formula; symmetry; case; measured; method; remark; result
Cd4ZnSe5; I-4m2, no. 119; -; -; mBJ; -; harmonic average of the effective mass of holes over crystal directions 0.413 mₑ
beta-NaFeO2-type magnesium silicon nitride; -; biaxial ε_∥ = +2%, (010) plane; -; PBE+D3; -; harmonic average of the effective mass of holes over crystal directions 1.443 mₑ
AsSbI6; R3, no. 146; -; -; PBE+D3(BJ); -; harmonic average of the effective mass of holes over crystal directions 0.880 mₑ
Ba2ZrSnO6; P4/mmm, no. 123; uniaxial [100] strain of +0.5%; -; WC; -; "harmonic average of the effective mass of holes over crystal directions 1.361 mₑ; E_strain 0.300 meV per atom; stress along the uniaxial loading direction (positive for tension) 1.304 GPa"
Ag2TaNbO6; R3, no. 146; -; -; GGA-PBEsol; -; harmonic average of the effective mass of holes over crystal directions 1.715 mₑ
InGa3Se4; Cm; +0.8% biaxial strain in the (100) plane; -; optB88-vdW; -; harmonic average of the effective mass of holes over crystal directions 0.160 mₑ
zinc monosulfide; P63mc, no. 186; biaxial ε_∥ = +4.5%, (0001) plane; unstrained ZnS (phase not stated): hole mass 0.58 m_e (300 K, zincblende and wurtzite not distinguished); GGA-PBEsol; -; "harmonic average of the effective mass of holes over crystal directions 0.388 mₑ; E_strain 34.48 meV per atom; average in-plane stress (σ_xx + σ_yy)/2 (tensile > 0) 6.290 GPa"
MgCdSnGeO6; R3, no. 146; biaxial ε_∥ = +3%, (0001) plane; -; GLLB-SC; -; harmonic average of the effective mass of holes over crystal directions 2.140 mₑ
hafnium germanate; I41/a, no. 88; uniaxial [100] strain of -1%; -; GGA-PBE; doubtful; harmonic average of the effective mass of holes over crystal directions 1.369 mₑ
SnSi2C3; P3m1, no. 156; -; -; revTPSS; -; harmonic average of the effective mass of holes over crystal directions 0.488 mₑ
SnGeO2; Pmn21, no. 31; -; -; GGA-PBE; -; harmonic average of the effective mass of holes over crystal directions 0.630 mₑ
MgAl2HfO6; P-3m1, no. 164; -; -; mBJ; doubtful; harmonic average of the effective mass of holes over crystal directions 2.622 mₑ